Computed values

At the r2SCAN+rVV10 level, the etch step (*Si)2(*SiH)SiH + HBr(g) → (*Si)2(*SiH)SiBr + H2(g) (HBr replacing H) on Si(100)-(2×1), with one H on each dimer atom (1.18 nm² cell) shows a zero-point correction to the activation barrier (from the adsorbed state) of -0.02 eV, a zero-point correction to the transition-state energy (relative to the separated reactants) of 0.01 eV, a zero-point correction to the adsorption energy before reaction of 0.02 eV and a zero-point correction to the reaction energy (from the separated reactants to the separated products) of -0.07 eV.

At the r2SCAN+rVV10 level, the etch step (*O)2SiCl2 + HCl(g) → (*O)SiCl3 + *OH (HCl breaking the Si-O back bond; once the site has reacted with 1 HCl) on OH-functionalized amorphous SiO$_{2}$ at 4.1 OH/nm² (cleavage of the 1.61 Å bond of the Si initially coordinated by O at 1.60 and 1.61 Å and Cl at 2.03 and 2.04 Å, cell area 1.45 nm²) (remark: one patch of a glass that a learned potential made; one site of one small amorphous model; the surface is metastable, as it has a lower form) shows a zero-point correction to the activation barrier (from the adsorbed state) of -0.02 eV, a zero-point correction to the transition-state energy (relative to the separated reactants) of 0.03 eV, a zero-point correction to the adsorption energy before reaction of 0.05 eV and a zero-point correction to the reaction energy (from the separated reactants to the product) of 0.12 eV.

According to r2SCAN+rVV10, the etch step (*Ge)2(*SiH)GeH + HF(g) → (*Ge)2GeHF + *SiH2 (HF breaking the Ge-Si dimer bond) on Si0.5Ge0.5(100)-(2×1), with one H on each dimer atom (1.22 nm² cell) (remark: one random arrangement of the alloy) has a zero-point correction to the activation barrier (from the adsorbed state) of -0.07 eV, a zero-point correction to the transition-state energy (relative to the separated reactants) of -0.02 eV, a zero-point correction to the adsorption energy before reaction of 0.04 eV and a zero-point correction to the reaction energy (from the separated reactants to the product) of 0.02 eV.